First-principles data

1. lanthanum copper sulfide LaCuS2 (No. 14), iodine-on-sulfur substitution (I_S) (3-fold site), 1 in 16: r2SCAN+D3(BJ)-ATM (remark: doubtful: it includes the strain energy of another functional's geometry) substitution energy 1.96 eV
2. ZrSiO4 (I41/amd), C substituting for Si, 1 in 6: TM (remark: doubtful: it includes the strain energy of another functional's geometry) substitution energy 5.95 eV
3. Ti2Pd3Te8Se2 (No. 156), zirconium-on-titanium substitution (Zr_Ti) (next to 3 Se and 3 Te), 1 in 6: r2SCAN+SOC (remark: doubtful: it includes the strain energy of another functional's geometry) substitution energy -0.91 eV
4. Y2Sc2GaN5 (R3m), Pb substituting for Sc (site 2 of 2), 1 in 6: PET-OMat-S (machine-learned potential) substitution energy 6.51 eV
5. Zn2Si2P3As (No. 5), sulfur-on-arsenic substitution (S_As), 1 in 4: WC (remark: doubtful: it includes the strain energy of another functional's geometry) substitution energy 0.12 eV
6. boron carbide (B13C2), oxygen-on-boron substitution (O_B) (next to 5 B and 1 C), 1 in 52: r2SCAN substitution energy 0.04 eV
7. Ba5InGa2 intermetallic (No. 69), zinc-on-gallium substitution (Zn_Ga), 1 in 8: SevenNet-l3i5 (machine-learned potential) substitution energy 0.41 eV
8. SrIn2P2 (R-3m), Sn substituting for P, 1 in 14: PBEsol (remark: doubtful) substitution energy 1.40 eV
9. FrNa2SbS4 (No. 121), phosphorus-on-antimony substitution (P_Sb), 1 in 4: BEEF-vdW (remark: doubtful: it includes the strain energy of another functional's geometry) substitution energy -0.57 eV
10. C15 NbCr2, vanadium-on-chromium substitution, 1 in 16: r2SCAN substitution energy -0.55 eV
11. Cu3AsS4 (No. 121), palladium-on-copper substitution (Pd_Cu) (site 1 of 2), 1 in 15: MACE-MPA-0 (machine-learned potential) substitution energy 0.47 eV
12. MnSn2 (I4/mcm), Nb substituting for Mn, 1 in 8: SevenNet-l3i5 (machine-learned potential) substitution energy -0.38 eV
13. CrIr3 intermetallic (No. 221), ruthenium-on-chromium substitution (Ru_Cr), 1 in 8: PBEsol (remark: doubtful) substitution energy 0.94 eV
14. Cu2AlBSe4 (No. 82), nickel-on-boron substitution (Ni_B), 1 in 4: PBEsol (remark: doubtful) substitution energy 0.20 eV
15. TiAu9 intermetallic (No. 12), indium-on-gold substitution (In_Au) (site 2 of 5), 1 in 27: MACE-MPA-0 (machine-learned potential) substitution energy -0.37 eV
16. nickel monosilicide (NiSi) (No. 59), aluminum-on-nickel substitution (Al_Ni), 1 in 16: HSE06 substitution energy 2.71 eV
17. scheelite-type SrMoO4 (I41/a), Re substituting for Sr, 1 in 4: r2SCAN substitution energy 9.69 eV
18. magnesium cadmium zinc oxide MgCd3Zn2O6 (No. 6), indium-on-magnesium substitution (In_Mg), 1 in 4: HSE06 substitution energy 2.42 eV
19. rubidium copper bromide RbCu2Br3 (No. 63), selenium-on-bromine substitution (Se_Br) (4-fold site), 1 in 12: r2SCAN+D3(BJ) substitution energy 0.70 eV
20. m-zirconium oxide, platinum-on-zirconium substitution (Pt_Zr), 1 in 8: optB88-vdW (remark: doubtful: it includes the strain energy of another functional's geometry) substitution energy 10.20 eV
21. SnGe2Si3N8 (No. 44), phosphorus-on-nitrogen substitution (P_N) (next to 2 Ge and 2 Si), 1 in 16: r2SCAN substitution energy 3.62 eV
22. FeCo2NiSe6 (R3), Pt substituting for Co (site 2 of 2), 1 in 6: SevenNet-0 (machine-learned potential) substitution energy 0.20 eV
23. Hf3Co3Ga intermetallic (No. 63), tin-on-gallium substitution (Sn_Ga), 1 in 6: WC (remark: doubtful: it includes the strain energy of another functional's geometry) substitution energy 0.83 eV
24. In8N3As5 (I-4m2), Se substituting for As (site 1 of 2), 1 in 10: PET-OMAD-S (machine-learned potential) substitution energy -0.88 eV